| formula | symmetry | functional | result |
|---|---|---|---|
| BaSrHfPbO6 | Pmmm, no. 47 | PBEsol | mean electronic relative permittivity 5.060 |
| SnHf2SiO8 | P2, no. 3 | PBE | mean electronic relative permittivity 4.483; long-wavelength refractive index (mean over directions) 2.117 |
| cesium tin fluoride (Cs2SnF6) | P-3m1, no. 164 | PBE | mean electronic relative permittivity 2.197; long-wavelength refractive index (mean over directions) 1.482; birefringence (extraordinary less ordinary index) -0.024 |
| Mg3ZnCd2S3Se3 | P31m, no. 157 | PBEsol | mean electronic relative permittivity 5.595; long-wavelength refractive index (mean over directions) 2.365 |